Calculated properties

Cu [Fm-3m], Al-H pair (Al on Cu's site and interstitial H), 108-site supercell, 4.00 Å apart, sharing 1 host neighbour, H beside 6 Cu / r²SCAN (remark: not checked against measurements) / E$_{bind}$ (> 0 attractive, < 0 repulsive): 0.003 eV
gas-phase reaction HCl + Si(OH)3(Si(OH)3) → SiH(OH)3 + SiCl(OH)3, second reactant: a molecular model of an oxygen vacancy, which is an Si-Si bond; surface modeled: silica / transition-state theory with Eckart tunneling on ωB97M-V//ωB97X-D3(BJ) (remark: not checked against measurements) / log10 of the per-collision reaction probability at 100 °C in the high-pressure limit: -16.2 / log10 of the per-collision reaction probability at 200 °C in the high-pressure limit: -13.7 / log10 of the per-collision reaction probability at 300 °C in the high-pressure limit: -12.1 / log10 of the per-collision reaction probability at 400 °C in the high-pressure limit: -11.0
regular near-interface Si-Si bond in SiO$_2$/Si(001) after O addition (model 3), 1.6 Å on the silicon side of interface no. 1 / HSE06 (remark: one site in one model; a metastable level; the defect moves or rebonds away from this site; this method missed its lab check) / Fermi energy relative to the Si VBM at which charge states +2 and +1 are equally stable: 0.39 eV
CF$_3$CHO_ads on iridium (111) / detailed balance with unit sticking on rev-vdW-DF2 (remark: this method missed its lab check on binding energies) / desorption rate constant at 200 °C, log10(k/s⁻¹): 7.0 / desorption rate constant at 300 °C, log10(k/s⁻¹): 9.0 / desorption rate constant at 400 °C, log10(k/s⁻¹): 10.3
amorphous InGaZnO$_4$ quenched at 270 K/ps, In atom (bonded to 6 O; to 5 O without the defect; 3.28 Å from the defect) at interstitial H (charge -1; as a hydroxyl; nearest metals Zn at 2.6 Å, Zn at 2.7 Å, Zn at 2.8 Å, In at 2.9 Å and In at 3.3 Å) / LAK on r2SCAN geometries (remark: such values missed their lab check, which had only other elements; a learned potential made the glass; metals trap two of the electrons, and in HSE06 such forms are almost never as stable as charge +1; includes a lasting rearrangement of the glass) / ¹¹⁵In NMR quadrupolar coupling parameter C_Q: 164 MHz
the gas-phase dissociative electron attachment e⁻ + AlHF2 → AlF2⁻ + H / CCSD(T)//ωB97X-D3(BJ) (remark: not checked against measurements) / thermochemical onset at 0 K: 1.67 eV
W-doped Σ7 (21-30)[0001] symmetric tilt grain boundary of hcp Ru, one impurity atom per 0.61 nm² / RPBE (remark: only its sign in r2SCAN was checked against measurements; the host has moments that may be an artifact) / Rice-Wang embrittlement energy per solute atom, signed negative for embrittlers and positive for cohesion enhancers, solute at its lowest-energy site on either fracture surface: -0.04 eV
ruthenium interstitial in amorphous La$_2$O$_3$, Fermi energy at midgap / PBEsol on r2SCAN geometries (remark: not checked against measurements; a learned potential made the glass; this method may prefer other sites) / equilibrium charge state: 2 e
a 5-layer stack of WS2 in AbA CaC AbA BaB AcA stacking, sites lettered from the bottom, anions in capitals / rev-vdW-DF2 (remark: not checked against measurements) / valence band edge referenced to the upper vacuum level: -5.432 eV / conduction band minimum relative to the top vacuum level: -4.360 eV
a-InGaZnO (In:Ga:Zn = 1:3:6), H atom (of a hydroxyl; nearest O at 0.999 and 1.67 Å; its O has Ga at 1.97 Å (which has 4 O), Zn at 2.09 Å (4 O), In at 2.52 Å (4 O)) at interstitial H (charge -1; as a hydroxyl; nearest metals Ga at 2.4 Å, Zn at 2.6 Å, In at 2.7 Å, In at 2.7 Å and Zn at 3.0 Å) / r²SCAN (remark: such values missed their lab check, which had only other elements; a learned potential made the glass; metals trap two of the electrons, and in HSE06 such forms are almost never as stable as charge +1) / ²H NMR quadrupolar coupling parameter C_Q: 0.195 MHz / η (EFG): 0.04
am-SiO$_2$ with a surface OH concentration of 4.1 per nm², C atom (in a molecule with no bond to the surface; bonded to 3 H and Hf) of intact adsorbed Hf(MeCp)2Me(OMe), at a coverage of 0.69/nm² / r2SCAN on r2SCAN+rVV10 geometries (remark: one small patch, and a learned potential made the glass; the surface is metastable, as it has a lower form) / Bader atomic charge q(C) in the electronic ground state: -0.37 e / Bader charge on C in the core-hole state, including the charge of the hole: -1.21 e / adsorbate Bader electron gain in the core-hole state (overstates charge transfer): 0.05
C [No. 227], substitutional titanium, charge -1, spin 1/2, about D2d symmetry, nucleus: C with 4 C at 1.52 to 1.54 Å, 5.06 Å from the atom with the most spin, mean of 8 alike / DD-PBE0 on HSE06 geometries / isotropic ¹³C hyperfine coupling constant: 2.37 MHz / dipolar ¹³C hyperfine coupling constant T (A∥ = a$_{iso}$ + 2T): 0.08 MHz / net spin within the atom's Voronoi cell: 0.001 electrons
Tl$_2$PdSe$_2$ [No. 55], at the r2SCAN equilibrium geometry, lattice constants ordered c < a < b / r2SCAN with spin–orbit coupling + Boltzmann transport with a constant relaxation time (remark: the same calculation in r2SCAN missed its lab check on Hall coefficients for a constant mean free path; without dispersion, so weakly bound layers or chains may lie too far apart; its Fermi surface is small, so slight doping could change this greatly; it has a gap, or nearly one, in some functional, so may be no metal; so anisotropic that a polycrystal's value can lie far from the mean) / low-field ordinary Hall constant at 295 K for a field applied along the a direction (positive if hole-like): -161 ×10⁻¹⁰ m³/C / normal Hall coefficient at 295 K (low field along b, negative for n-type conduction): -699 ×10⁻¹⁰ m³/C / low-field ordinary R$_H$ (295 K, H ∥ c): -165 ×10⁻¹⁰ m³/C / directional mean of the ordinary Hall coefficient for ω$_{cτ}$ ≪ 1 at 295 K (R$_H$ < 0 for electrons): -342 ×10⁻¹⁰ m³/C
rock-salt MgO supercell with 5 of its 16 Mg atoms replaced by Be, one SQS supercell relaxed to zero stress, P1 symmetry, pseudocubic a ≤ b ≤ c / PBEsol on r2SCAN+rVV10 geometries (remark: this method missed its lab check) / electronic dielectric constant along a: 3.15 / bb component of the electronic dielectric tensor: 3.15 / clamped-ion dielectric constant in the c direction: 3.16
pristine rutile TiO$_2$(110), reaction Ti(HCOO)* + HCOOH(g) → Ti(HCOO)2* + H* (on O) at a top Ti atom (originally bonded to 5 O), periodic surface cell, 1.15 nm² in area / ωB97M-V//r2SCAN+rVV10 (remark: not checked against measurements; a state may be metastable; sensitive to the slab's thickness) / reaction energy ΔE for taking up the ligand: -0.78 eV
gas-phase ion-pair formation e⁻ + YH(NHMe)2 → Y(NHMe)2⁺ + H⁻ + e⁻ / ωB97M-V//ωB97X-D3(BJ) (remark: not checked against measurements) / thermochemical onset at 0 K: 7.58 eV
NH$_2$NH adsorbed on O-precovered Mo(110) with 10.7 O atoms per nm², slab area 1.12 × 10⁻¹⁴ cm² per cell / rev-vdW-DF2 (remark: this method missed its lab check on clean surfaces; the layer has a lower arrangement that the search missed) / E$_f$ (vs. NH$_3$(g), H$_2$(g)): -0.37 eV / coverage-induced change in adsorption energy from the clean surface (positive if weaker): 0.01 eV
Mo replacing W at the (112)[1-10] STGB in C11b WSi$_2$, most stable site, solute coverage of 1 atom per 0.82 nm² / r²SCAN / smallest Mo-Si spacing around the Mo solute: 2.45 Å / smallest Mo-W spacing around the Mo solute: 3.16 Å / Bader charge of the Mo solute: 0.20 e / Voronoi cell volume of the Mo solute: 14.5 Å^3
LaRh$_3$Si$_2$ [No. 191], DFT-r2SCAN optimised crystal structure / LAK + Boltzmann transport with a constant mean free path (remark: the same calculation in r2SCAN missed its lab check; so anisotropic that a polycrystal's value can lie far from the mean) / apparent carrier concentration from the magnitude of the mean Hall coefficient at 295 K: 3.22 ×10²² cm⁻³ / Hall mobility μ$_H$ at 295 K per nanometer of mean free path: 1.08 cm² V⁻¹ s⁻¹
fragmentation of an isolated Co(CO)$_3$ molecule into Co(CO)$_2$⁻ and CO upon electron attachment / CCSD(T)//ωB97X-D3(BJ) (remark: not checked against measurements; some of this molecule's thresholds have a large triples correction; spin-contaminated; a ground state's spin is unsure) / thermochemical onset at 0 K: 0.61 eV
beta-Ga2O3 [C2/m], Cu on Ga's site, charge 0, spin 1, on the Ga site with 6 O at a mean 2.00 Å, about Cs symmetry, nucleus: Cu with 6 O at 1.94 to 2.05 Å, part of the defect and with the most spin / PBEsol on HSE06 geometries (remark: transition-metal guests' couplings missed their lab check; the orbital term is left out, and may be large) / axial hyperfine parameter b of copper-63 (A∥ = a$_{iso}$ + 2b): -12.7 MHz
Al(CH$_3$)F* dissociation into AlF* and CH$_3$* on the Al/Rh-terminated RhAl(110) surface / r2SCAN+rVV10//rev-vdW-DF2 (remark: the same calculation in rev-vdW-DF2 missed its lab check) / activation energy (E$_a$) relative to the adsorbed reactant state: 0.70 eV
ZrO$_2$ (Pca2₁) doped with Sn at 3.12% of the cation sublattice, zero stress, one Zr$_{31}$SnO$_{64}$ SQS supercell, coherent switching, oxygen moving across the cation planes, Pbcm pathway / r2SCAN+rVV10 (remark: this method missed its lab check; real films switch at far lower fields) / ideal coercive field from the steepest point of the switching energy profile, forward: 13.5 MV/cm / intrinsic E$_c$ from the steepest slope of the path (backward): 13.5 MV/cm
RuCpEt(CO)2 adsorbed on W(110), with half a layer of O in threefold hollows (2×1), coverage 0.88 per nm², intact / rev-vdW-DF2 / d$_{min}$(C_ads-W_surf): 2.27 Å